wurtzite AlN with Ca on 16.7% of the cation sites and Ta on 8.33% of the cation sites, stress-free, one quasi-random Al36Ca8Ta4N48 cell, uniform polarization reversal through the layered hexagonal structure by r2SCAN+rVV10 -> anion switching displacement relative to the cations (mean) 1.173 Å, mean effective charge of an anion over its switching displacement -3.04 e
polar orthorhombic (Pca21) ZrO2 with Ga on 6.25% of the cation sites and compensating vacancies on 1.56% of the O sites, stress-free, one quasi-random Zr30Ga2O63 cell, uniform polarization reversal with the polar and spacer layers swapping roles by r2SCAN+rVV10 -> anion switching displacement relative to the cations (mean) 0.471 Å, mean effective charge of an anion over its switching displacement -1.97 e
wz-AlN with a cation-site Lu concentration of 33.3%, σ = 0, Al32Lu16N48 SQS (one configuration), homogeneous P reversal, wurtzite → h-BN-like → inverted wurtzite by r2SCAN+rVV10 -> anion switching displacement relative to the cations (mean) 1.100 Å, mean effective charge of an anion over its switching displacement -3.01 e
polar orthorhombic (Pca21) HfO2 with Ba on 3.12% of the cation sites and compensating vacancies on 1.56% of the O sites, (111) film at -1% biaxial strain, one quasi-random Hf31BaO63 cell, uniform polarization reversal with the polar and spacer layers swapping roles by r2SCAN+rVV10 -> anion switching displacement relative to the cations (mean) 0.550 Å, mean effective charge of an anion over its switching displacement -1.95 e
polar orthorhombic (Pca21) Hf0.5Zr0.5O2 with La on 6.25% of the cation sites and Ta on 6.25% of the cation sites, stress-free, one quasi-random Hf14Zr14La2Ta2O64 cell, uniform polarization reversal through the tetragonal structure by r2SCAN+rVV10 -> anion switching displacement relative to the cations (mean) 0.559 Å, mean effective charge of an anion over its switching displacement -1.96 e
Y,Gd-codoped polar orthorhombic (Pca2_1) Hf0.5Zr0.5O2 with Y on 3.12% and Gd on 3.12% of the cation sites and compensating vacancies on 1.56% of the O sites, zero external stress, single Hf15Zr15YGdO63 SQS cell, concerted ferroelectric switching by O migration across the cation layers via Pbcm by r2SCAN+rVV10 -> anion switching displacement relative to the cations (mean) 0.702 Å, mean effective charge of an anion over its switching displacement -2.02 e
polar orthorhombic (Pca21) HfO2 with Sc on 12.5% of the cation sites and F on 6.25% of the anion sites, stress-free, one quasi-random Hf28Sc4O60F4 cell, uniform polarization reversal with oxygen crossing the cation planes, through Pbcm by r2SCAN+rVV10 -> anion switching displacement relative to the cations (mean) 0.699 Å, mean effective charge of an anion over its switching displacement -1.90 e
polar orthorhombic (Pca21) ZrO2 with La on 6.25% of the cation sites, compensating vacancies on 1.56% of the O sites and uncompensated vacancies on 1.56% of the O sites, stress-free, one quasi-random Zr30La2O62 cell, uniform polarization reversal with the polar and spacer layers swapping roles by r2SCAN+rVV10 -> anion switching displacement relative to the cations (mean) 0.508 Å, mean effective charge of an anion over its switching displacement -2.00 e
polar orthorhombic (Pca21) ZrO2 with Al on 6.25% of the cation sites and Ta on 6.25% of the cation sites, stress-free, one quasi-random Zr28Al2Ta2O64 cell, uniform polarization reversal with the polar and spacer layers swapping roles by r2SCAN+rVV10 -> anion switching displacement relative to the cations (mean) 0.495 Å, mean effective charge of an anion over its switching displacement -1.97 e
Sc-doped polar orthorhombic ZrO2 (Pca2₁) with Sc on 6.25% of cation sites and charge-compensating vacancies on 1.56% of O sites, biaxially strained (-2%) (111) film, single Zr30Sc2O63 SQS, coherent polarization reversal, O-crossing path through Pbcm (cation planes traversed) by r2SCAN+rVV10 -> anion switching displacement relative to the cations (mean) 0.686 Å, mean effective charge of an anion over its switching displacement -2.00 e
wz-AlN:Mg,Sn with 12.5% Mg and 12.5% Sn as percentages of all cation sites, σ = 0, Al36Mg6Sn6N48 SQS (one configuration), homogeneous P reversal, wurtzite → h-BN-like → inverted wurtzite by r2SCAN+rVV10 -> anion switching displacement relative to the cations (mean) 1.191 Å, mean effective charge of an anion over its switching displacement -2.99 e
La,Y-codoped polar orthorhombic (Pca2_1) ZrO2 with La on 3.12% and Y on 3.12% of the cation sites and compensating vacancies on 1.56% of the O sites, zero stress, single Zr30LaYO63 SQS, homogeneous polarization switching via the tetragonal phase by r2SCAN+rVV10 -> anion switching displacement relative to the cations (mean) 0.524 Å, mean effective charge of an anion over its switching displacement -1.97 e
Sc-doped polar orthorhombic Hf0.5Zr0.5O2 (Pca2₁) with Sc on 6.25% of cation sites and charge-compensating vacancies on 1.56% of O sites, biaxially strained (+3%) (001) film, single Hf15Zr15Sc2O63 SQS, coherent polarization reversal, O-crossing path through Pbcm (cation planes traversed) by r2SCAN+rVV10 -> anion switching displacement relative to the cations (mean) 0.759 Å, mean effective charge of an anion over its switching displacement -2.10 e
wz-AlN with a cation-site Lu concentration of 16.7%, σ = 0, Al40Lu8N48 SQS (one configuration), homogeneous P reversal, wurtzite → h-BN-like → inverted wurtzite by r2SCAN+rVV10 -> anion switching displacement relative to the cations (mean) 1.144 Å, mean effective charge of an anion over its switching displacement -2.99 e
wurtzite AlN doped with In (25% of all cation sites), with the dopants restricted to alternating c-planes, zero stress, Al36In12N48 supercell, homogeneous polarization switching via the layered hexagonal phase by r2SCAN+rVV10 -> anion switching displacement relative to the cations (mean) 1.273 Å, mean effective charge of an anion over its switching displacement -2.96 e
HfO2 in the polar orthorhombic Pca2_1 structure with Mo replacing 6.25% of the cations and 3.12% of the cation sites left empty for charge compensation, zero stress, single Hf29Mo2O64 SQS, homogeneous polarization switching via the tetragonal phase by r2SCAN+rVV10 (remark: the tetragonal structure is distorted) -> anion switching displacement relative to the cations (mean) 0.573 Å, mean effective charge of an anion over its switching displacement -1.94 e
Y,Sc-codoped polar orthorhombic (Pca2_1) Hf0.5Zr0.5O2 with Y on 6.25% and Sc on 6.25% of the cation sites and compensating vacancies on 3.12% of the O sites, zero stress, single Hf14Zr14Y2Sc2O62 SQS, homogeneous polarization switching via the tetragonal phase by r2SCAN+rVV10 (remark: the polar phase is strongly distorted) -> anion switching displacement relative to the cations (mean) 0.395 Å, mean effective charge of an anion over its switching displacement -1.99 e
La,Gd-codoped polar orthorhombic (Pca2_1) ZrO2 with La on 3.12% and Gd on 3.12% of the cation sites and compensating vacancies on 1.56% of the O sites, zero stress, single Zr30LaGdO63 SQS, homogeneous polarization switching via the tetragonal phase by r2SCAN+rVV10 -> anion switching displacement relative to the cations (mean) 0.523 Å, mean effective charge of an anion over its switching displacement -1.97 e
polar Pca2₁ phase of HfO2 with 6.25 cat.% Si, ε = +1% (biaxial), (111) film, Hf30Si2O64 SQS supercell, uniform P reversal, spacer and polar layers trading places by r2SCAN+rVV10 -> anion switching displacement relative to the cations (mean) 0.411 Å, mean effective charge of an anion over its switching displacement -1.89 e
polar orthorhombic (Pca21) Hf0.25Zr0.75O2 with Ge on 6.25% of the cation sites, stress-free, one quasi-random Zr23Hf7Ge2O64 cell, uniform polarization reversal with the polar and spacer layers swapping roles by r2SCAN+rVV10 -> anion switching displacement relative to the cations (mean) 0.472 Å, mean effective charge of an anion over its switching displacement -1.94 e
Y,Sc-codoped polar orthorhombic (Pca2_1) Hf0.5Zr0.5O2 with Y on 3.12% and Sc on 3.12% of the cation sites and compensating vacancies on 1.56% of the O sites, stress-free boundary conditions, one quasirandom Hf15Zr15YScO63 simulation cell, whole-cell polarization switching that swaps polar and spacer layers by r2SCAN+rVV10 -> anion switching displacement relative to the cations (mean) 0.547 Å, mean effective charge of an anion over its switching displacement -1.96 e
wz-AlN with a cation-site Lu concentration of 33.3%, -1% biaxially strained (0001) film, disorder represented by a single Al32Lu16N48 SQS, concerted polarization flip through the flat-layered hexagonal structure by r2SCAN+rVV10 -> anion switching displacement relative to the cations (mean) 1.163 Å, mean effective charge of an anion over its switching displacement -2.97 e
wurtzite Al0.67Sc0.33N with 4.17% Ti on the cation sublattice and 4.17% C on the anion sublattice, σ = 0, Al30Sc16Ti2C2N46 SQS (one configuration), homogeneous P reversal, wurtzite → h-BN-like → inverted wurtzite by r2SCAN+rVV10 -> anion switching displacement relative to the cations (mean) 0.995 Å, mean effective charge of an anion over its switching displacement -3.07 e
polar orthorhombic (Pca21) HfO2 with In on 6.25% of the cation sites and Nb on 6.25% of the cation sites, zero stress, single Hf28In2Nb2O64 SQS, homogeneous polarization switching via the tetragonal phase by r2SCAN+rVV10 (remark: the tetragonal structure is distorted) -> anion switching displacement relative to the cations (mean) 0.571 Å, mean effective charge of an anion over its switching displacement -1.96 e
w-AlN:La with La at 8.33% of cation sites, filling adjacent (0001) cation layers successively, zero stress, Al44La4N48 supercell, homogeneous polarization switching via the layered hexagonal phase by r2SCAN+rVV10 -> anion switching displacement relative to the cations (mean) 1.210 Å, mean effective charge of an anion over its switching displacement -2.92 e
ZrO2 in the polar orthorhombic Pca2_1 phase, film orientation (111), biaxial strain +1%, switching mode uniform, path with polar and spacer layers exchanged by r2SCAN+rVV10 -> anion switching displacement relative to the cations (mean) 0.556 Å, mean effective charge of an anion over its switching displacement -1.97 e
25% Zr-substituted polar orthorhombic HfO2 (Pca21) with layer-by-layer dopant filling of adjacent cation planes normal to a, stress: 0, cell: Hf24Zr8O64, polarization switching: homogeneous, path: via tetragonal by r2SCAN+rVV10 -> anion switching displacement relative to the cations (mean) 0.574 Å, mean effective charge of an anion over its switching displacement -1.95 e
Ca-doped polar orthorhombic ZrO2 (Pca2₁) with Ca on 3.12% of cation sites and charge-compensating vacancies on 1.56% of O sites, zero stress, single Zr31CaO63 SQS, homogeneous polarization switching via the tetragonal phase by r2SCAN+rVV10 -> anion switching displacement relative to the cations (mean) 0.529 Å, mean effective charge of an anion over its switching displacement -1.97 e
Mg-doped polar orthorhombic ZrO2 (Pca2₁) with Mg on 3.12% of cation sites and charge-compensating vacancies on 1.56% of O sites, (001) layer under equibiaxial strain of +1%, one Zr31MgO63 special quasi-random cell, domain-wall-free polarization reversal through the tetragonal phase by r2SCAN+rVV10 -> anion switching displacement relative to the cations (mean) 0.518 Å, mean effective charge of an anion over its switching displacement -1.93 e
wz-AlN:Mg,Ta with 16.7% Mg and 8.33% Ta as percentages of all cation sites, +2% biaxially strained (0001) film, disorder represented by a single Al36Mg8Ta4N48 SQS, concerted polarization flip through the flat-layered hexagonal structure by r2SCAN+rVV10 -> anion switching displacement relative to the cations (mean) 1.064 Å, mean effective charge of an anion over its switching displacement -3.08 e
Gd,Ge-codoped polar orthorhombic (Pca2_1) ZrO2 with Gd on 6.25% and Ge on 3.12% of the cation sites and compensating vacancies on 1.56% of the O sites, zero stress, single Zr29Gd2GeO63 SQS, homogeneous polarization switching via the tetragonal phase by r2SCAN+rVV10 -> anion switching displacement relative to the cations (mean) 0.474 Å, mean effective charge of an anion over its switching displacement -1.99 e
polar orthorhombic (Pca21) Hf0.5Zr0.5O2 with Ti on 6.25% of the cation sites, (111) film at -1% biaxial strain, one quasi-random Hf15Zr15Ti2O64 cell, uniform polarization reversal with oxygen crossing the cation planes, through Pbcm by r2SCAN+rVV10 -> anion switching displacement relative to the cations (mean) 0.675 Å, mean effective charge of an anion over its switching displacement -2.03 e